Calculated properties

trigonal CsNbTeO6 (P312) by HSE -> computed bandgap energy 3.54 eV
trigonal Sr4Ag7Se8 (P3m1) by r²SCAN -> bulk modulus B0 48 GPa
tetragonal TlBa4InTa2O12 (P4/m) by HSE -> computed band gap with SOC 3.85 eV
RuIr3Sn8 (Pm-3m) by r²SCAN -> net magnetization 0.00 Bohr magnetons per atom
tetragonal CdIn2SnN4 (I-42m) by HSE06+D3 -> net magnetization 0.00 Bohr magnetons per atom
tetragonal Ba3SnO5(210) (P4/mmm) by r²SCAN -> surface formation energy 0.89 J m-2
tetragonal BaInI2F (P4/nmm), H interstitial (H_{i}) by r²SCAN, against HSE06's band edges -> EC − ED 1.75 eV, energy of the defect's acceptor level (E_VBM = 0) 1.09 eV, depth of the defect's deepest level from the nearer band edge 1.09 eV, ΔE_form(H_i, q = +1) at the VBM 0.62 eV
monoclinic NaV4S8 (Cm) by r²SCAN -> density 2.96 g cm⁻³, E_hull (compound itself excluded from the hull) 10 meV atom⁻¹, atomisation energy per atom 4.47 eV/atom, density of states at the Fermi level 0.20 per eV per atom
hexagonal CaY7B16 (P6/mmm) by r²SCAN -> density 4.76 g cm⁻³, E_hull (compound itself excluded from the hull) 58 meV atom⁻¹, atomisation energy per atom 5.98 eV/atom, density of states at the Fermi level 0.31 per eV per atom
SrBe4SnO7 (F-43m) by r²SCAN+rVV10 -> bulk modulus B0 200 GPa
monoclinic K2MoO4 (C2/m) by r²SCAN -> density 3.12 g cm⁻³, E_hull (compound itself excluded from the hull) -135 meV atom⁻¹, atomisation energy per atom 4.95 eV/atom; vs experimental value: density 3.105 g/cm³ (monoclinic, X-ray powder diffraction)
Ba4CaMgH12 (P-3m1) by PBE0 -> mean atomic volume 15.0 Å³ per atom